Simulation summary

Ge(111) with every top Ge atom bearing a single H, etch step (*Ge)SiI3 + I(g) → *Ge• + SiI4(g) (I• breaking the last Si-Ge back bond, from the Si side), cell area 1.25 nm² by HSE06-D3(BJ)//r2SCAN+rVV10 (remark: this method missed its lab check on barriers; a barrierless path may exist; its electronic state is in doubt; semilocal DFT tends to lower or remove radicals' barriers; without the halogen atom's spin-orbit coupling) -> E_TS − E_separated reactants 0.28 eV
otherwise H-covered 4H-SiC(11-20), reaction H(g) + CH3* → CH4(g) (abstraction by a radical) at a surface Si atom, a neighbouring C bears H, 1.07 nm² cell by ωB97M-V//r2SCAN+rVV10 (remark: r2SCAN+rVV10 missed its lab check on barriers) -> E_TS − E(separated reactants) 1.12 eV, reverse reaction barrier relative to the adsorbed product state 2.09 eV
Si₄O₅N₂ with an amorphous structure, reaction Si-O + HBr → Si-Br + H-O of one molecule with one Si-O bond, for one 1.62 Å Si–O bond selected for low transition-state energy, attacked Si coordinated by 2 O and 2 N, leaving O by 2 Si, Si–O–Si angle 132° by r2SCAN on r2SCAN+rVV10 geometries (remark: barely checked against measurements; a learned potential made the glass; probably about 0.2 eV too low, to judge by coupled cluster on molecules; the attacked bond doesn't fully break) -> transition-state energy relative to the gas-phase molecule and pristine glass 0.87 eV, reaction barrier measured from the molecule's most stable state beside the bond 0.94 eV
hydroxylated β-Ga₂O₃(010) (5.8 terminal OH nm⁻², 5.8 bridging OH nm⁻²), reaction O-H* + SiCl4 → O-SiCl3* + HCl (first ligand exchange), simulation cell of area 1.37 nm² by RPBE//r2SCAN+rVV10 (remark: r2SCAN+rVV10 missed its lab check on barriers; a higher saddle may lie on the way) -> barrier height measured from the separated reactants 0.86 eV, reverse barrier from an intermediate 0.68 eV
GeS₂ with an amorphous structure, reaction S-S + HBr → S-Br + H-S of one molecule with one S-S bond, one 2.06 Å bond taken as representative, with the attacked S bonded to 1 S and 1 Ge and the leaving S bonded to 1 S and 1 Ge at an angle of 102° to the bond by r2SCAN+rVV10 (remark: barely checked against measurements; a learned potential made the glass; probably about 0.2 eV too low, to judge by coupled cluster on molecules; the highest of 2 saddles; a higher saddle may lie on the way) -> transition-state energy relative to the gas-phase molecule and pristine glass 1.11 eV, reaction barrier measured from the molecule's most stable state beside the bond 1.61 eV
Si(111) with every top Si atom bearing a single Cl, etch step (*Si)3SiCl + Br(g) → (*Si)2SiBrCl + *Si• (Br• breaking the Si-Si back bond), cell area 1.15 nm² by RPBE//r2SCAN+rVV10 (remark: r2SCAN+rVV10 missed its lab check on barriers; semilocal DFT tends to lower or remove radicals' barriers; without the halogen atom's spin-orbit coupling) -> E_TS − E_separated reactants 1.43 eV
Al₃O₃N with an amorphous structure, reaction Al-O + HCl → Al-Cl + H-O of one molecule with one Al-O bond, cleavage of one typical 1.76 Å bond between the attacked Al (bonded to 2 O, 2 N) and O (bonded to 3 Al, at 93° and 137° to the cleaved bond) by r2SCAN on r2SCAN+rVV10 geometries (remark: barely checked against measurements; a learned potential made the glass; other bonds change too; probably about 0.2 eV too low, to judge by coupled cluster on molecules; the search is unsure in glasses with a metal; the attacked bond doesn't fully break) -> transition-state energy relative to the gas-phase molecule and pristine glass 4.01 eV, reaction barrier measured from the molecule's most stable state beside the bond 0.09 eV
Si₄₀O₄₀N₁₈C₁₀H₁₄ model of amorphous SiOCN with 11 at.% hydrogen, reaction Si-N + H2S → Si-SH + H-N of one molecule with one Si-N bond, 3 typical bonds, averaged by r2SCAN+rVV10 (remark: barely checked against measurements; the glass is a bond-switching model; probably about 0.2 eV too low, to judge by coupled cluster on molecules; at some sites the attacked bond doesn't fully break) -> transition-state energy relative to the gas-phase molecule and pristine glass 2.13 eV, reaction barrier measured from the molecule's most stable state beside the bond 2.61 eV
La₂Si₂O₇ with an amorphous structure, reaction Si-O + HF → Si-F + H-O of one molecule with one Si-O bond, one typical scissile bond of 1.61 Å, first coordination shell of the attacked Si: 4 O, of the leaving O: 1 Si, 3 La at 94°, 96° and 145° from the bond by rev-vdW-DF2 on r2SCAN+rVV10 geometries (remark: barely checked against measurements; a learned potential made the glass; other bonds change too; probably about 0.2 eV too low, to judge by coupled cluster on molecules; the search is unsure in glasses with a metal; the attacked bond doesn't fully break) -> transition-state energy relative to the gas-phase molecule and pristine glass 0.76 eV
amorphous SiO2 with one OH group to six Si (modelled as Si36O75H6), reaction Si-O + H2S → Si-SH + H-O of one molecule with one Si-O bond, at one 1.61 Å bond picked for a low transition state, with the attacked Si bonded to 4 O, and the leaving O to 2 Si at an angle of 140° to the bond by r2SCAN+rVV10 (remark: barely checked against measurements; the glass is a bond-switching model; probably about 0.2 eV too low, to judge by coupled cluster on molecules; the highest of 2 saddles) -> transition-state energy relative to the gas-phase molecule and pristine glass 1.08 eV, reaction barrier measured from the molecule's most stable state beside the bond 1.58 eV
amorphous hydrogenated silicon carbonitride (a-SiCN:H) containing 21 at.% hydrogen (Si₄₆N₃₂C₂₆H₂₈ model), reaction Si-H + H2 → Si-H + H2 of one molecule with one Si-H bond, one representative scissile bond of 1.46 Å, first coordination shells: 1 H and 3 N around the attacked Si, 1 Si around the leaving H by PBE0-D3(BJ) on r2SCAN+rVV10 geometries (remark: barely checked against measurements; the glass is a bond-switching model; other bonds change too; this glass's gap and easiest reactions may be those of defects; probably about 0.2 eV too low, to judge by coupled cluster on molecules) -> transition-state energy relative to the gas-phase molecule and pristine glass 2.45 eV, reaction barrier measured from the molecule's most stable state beside the bond 2.41 eV
GeSe with an amorphous structure, reaction Ge-Ge + NH3 → Ge-NH2 + H-Ge of one molecule with one Ge-Ge bond, 3 typical bonds, averaged by PBE0-D3(BJ) on r2SCAN+rVV10 geometries (remark: barely checked against measurements; a learned potential made the glass; probably about 0.2 eV too low, to judge by coupled cluster on molecules; many such bonds gave no path; at some sites the attacked bond doesn't fully break; at some sites it includes a lasting rearrangement of the glass) -> transition-state energy relative to the gas-phase molecule and pristine glass 2.35 eV